First-principles data

gaseous NbH2, name: niobium dihydride by binary-encounter-Bethe (BEB) theory on Hartree-Fock orbitals with an ωB97M-V threshold (remark: not checked against measurements; its ionization threshold is unsure; Hartree-Fock's electronic state may differ from DFT's) → maximum total EI cross section 7.01 Å², peak position of the electron-impact ionization cross section 57 eV